{"formula": "Au₂Ca₂AsSb", "sg": "P3m1", "xc": "rev-vdW-DF2", "average DOS within approximately ±0.2 eV of the Fermi level [states/eV per atom]": 0.064}
{"formula": "Ag2TiN2", "sg": "P-3m1", "xc": "HSE06", "average DOS within approximately ±0.2 eV of the Fermi level [states/eV per atom]": 0.152}